According to DFT (r2SCAN), an O atom (bonded to 3 Ga; 2.35 Å from the defect) at interstitial H (charge -1; as H on metal; nearest metals Ga at 1.5 Å, Ga at 2.5 Å, Zn at 2.8 Å, Ga at 3.3 Å and Ga at 3.4 Å) in low-density a-InGaZnO₄ model with ρ = 5.53 g·cm⁻³ (remark: not checked against measurements; a learned potential made the glass; usually not the lowest form at this charge; includes a lasting rearrangement of the glass; without the cell's charged background, about 0.2 eV higher per unit of positive charge; with the core hole its sign may differ) has an initial-state O 1s core-level binding energy shift relative to the O average in the defect-free film of 0.64 eV and an O 1s binding energy shift without final-state effects, relative to the same atom in the absence of the defect of -0.15 eV.